Calculated properties

## aqueous [Ge(H3SiO4)2(OH)3(H2O)]⁻ ion, octahedral, singlet, ligand bound by 2 O, protonated at O ×6; ligand, in any protonation state: silicate
B3LYP-D4/C-PCM with 12 explicit outer waters results
mean coordination bond length ⟨Ge–O_lig⟩: 1.887 Å
mean germanium–oxygen distance for coordinated OH⁻: 1.878 Å
average Ge–OH₂ bond length: 2.122 Å
number of H-bonds donated by the solute to the outer waters: 7
number of hydrogen bonds donated to the solute by outer-shell water molecules: 7